First-principles data

Q: What does r2SCAN meta-GGA give for an Ir$_{V}$[0] center in VMnIr$_2$ (space group No. 123) (32-atom supercell, referenced to the pure elements) (remark: doubtful)?
A: The formation enthalpy is 1.55 eV.

Q: What does SevenNet-l3i5 (machine-learned potential) give for a V$_{Pd}$[0] center (14-fold site) in Y$_2$Pd$_6$B (space group No. 123) (36-atom supercell, referenced to the pure elements)?
A: The formation enthalpy is 0.82 eV.

Task: estimate the PET-MAD-S 1.6 (machine-learned potential) result for a Ge$_{Pd}$[0] center in PdGeTe (space group No. 198) (24-atom supercell, referenced to the pure elements).
Answer: formation enthalpy 1.53 eV

Q: What does MACE-MPA-0 (machine-learned potential) give for a neutral Ru monovacancy (V_{Ru}) (site 2 of 2) in Mo3RuIrPt (space group Amm2) (relative to the pure elements, supercell of 36 atoms)?
A: The formation enthalpy is 2.47 eV.

Task: estimate the PET-MAD-S 1.6 (machine-learned potential) result for a Zn$_{i}$[0] center in ordered Cd$_{0.75}$Zn$_{0.25}$S (space group No. 38) (32-atom supercell, referenced to the pure elements).
Answer: formation enthalpy 2.41 eV

Task: estimate the HSE06 hybrid DFT result for a V$_{Sc}$[0] center in ScCu$_4$P$_2$ (space group No. 136) (28-atom supercell, referenced to the pure elements) (remark: doubtful: it includes the strain energy of another functional's geometry).
Answer: formation enthalpy 3.26 eV

Q: What does HSE06 hybrid DFT give for a neutral Sr vacancy in SrPt3Si2 (space group P63/mmc) (36-atom cell, from the pure elements) (remark: doubtful: it includes the strain energy of another functional's geometry)?
A: The formation enthalpy is 3.93 eV.

Q: What does r2SCAN meta-GGA give for an Y$_{Co}$[0] center in YCo$_4$Ni$_8$ (space group No. 12) (26-atom supercell, referenced to the pure elements)?
A: The formation enthalpy is 2.22 eV.

Task: estimate the HSE06+D3(BJ) result for a Ga$_{i}$[0] center in In$_5$GaSe$_4$S$_2$ (space group No. 156) (36-atom supercell, referenced to the pure elements) (remark: doubtful: it includes the strain energy of another functional's geometry).
Answer: formation enthalpy 1.65 eV

Task: estimate the r2SCAN+rVV10 result for a neutral W-on-Se antisite defect (W_{Se}) (site 1 of 4) in NbW2ReSe8 (space group Imm2) (relative to the pure elements, supercell of 24 atoms) (remark: doubtful: a missing or small moment may come from starting with too little spin, or none).
Answer: formation enthalpy 6.24 eV

Task: estimate the GGA-PBEsol result for a V$_{Se}$[0] center (site 1 of 2) in CsRhSe$_2$ (space group No. 160) (28-atom supercell, referenced to the pure elements).
Answer: formation enthalpy 2.68 eV

Task: estimate the r2SCAN meta-GGA result for a V$_{B}$[0] center (next to 2 B, 1 Co and 7 Fe) in Fe$_5$Co$_3$B$_4$ (space group No. 8) (36-atom supercell, referenced to the pure elements).
Answer: formation enthalpy 1.38 eV

Q: What does r2SCAN+rVV10 give for a Ti$_{Te}$[0] center (next to 2 Ni and 2 Ti) in TiNi$_2$Te$_3$ (space group No. 11) (24-atom supercell, referenced to the pure elements)?
A: The formation enthalpy is 2.77 eV.

Q: What does PET-OMat-S (machine-learned potential) give for an Al$_{Y}$[0] center in Y$_2$Cu$_3$Zn$_4$Al (space group No. 115) (40-atom supercell, referenced to the pure elements)?
A: The formation enthalpy is 2.03 eV.

Task: estimate the mBEEF result for a Rh$_{Zn}$[0] center (next to 12 Zn) in RhZn$_7$ (space group No. 225) (supercell of 32 atoms, under rhodium-rich conditions) (remark: doubtful: it includes the strain energy of another functional's geometry).
Answer: formation enthalpy -1.55 eV

Q: What does r2SCAN+SOC give for a V$_{Al}$[0] center (4-fold site) in ordered Ga$_{1.5}$Al$_{0.5}$NP (space group No. 1) (32-atom supercell, referenced to the pure elements)?
A: The formation enthalpy is 2.69 eV.